First-principles data

formula; space group; case; expt.; method; electron affinity [eV]
Al2O3; R-3; (11-20) surface, 9.6 Å film; Al2O3 (amorphous): electron affinity 3 eV; rSCAN; 3.5
ordered In0.8Al0.2P0.6Sb0.4; No. 8; (010) surface plane, 4.3 Å thin film; -; revPBE+D3(BJ); 3.6
ordered In0.5Ga0.5P0.5As0.5; No. 160; (11-20) surface plane, 6.1 Å thin film; -; WC; 4.7
cinnabar-type HgSe; -; (10-10) surface plane, 13.5 Å thin film; -; DFT-r2SCAN; 4.7